Calculated properties

| Compound | Symmetry | Method | Wavelength at the reflectance minimum [nm] | Reflectance at the dip [%] |
|---|---|---|---|---|
| CaY4Zn5 | P4/mmm | DFT (r2SCAN) | 430 | 48 |
| CoGaSn | F-43m | DFT (r2SCAN) | 630 | 45 |
| Sr2PdPtN2 | Pmmm | DFT (r2SCAN) | 460 | 24 |
| Sn4As3Se | Cmmm | r²SCAN+rVV10 | 470 | 68 |
| HfMoN | P4/nmm | DFT (r2SCAN) | 560 | 38 |
| CaLaNiO4 | I4mm | r²SCAN+U | 570 | 9 |
| CaAuIn | Pnma | DFT (r2SCAN) | 660 | 49 |
| Ta2Pt9Zn | P4/mmm | DFT (r2SCAN) | 620 | 57 |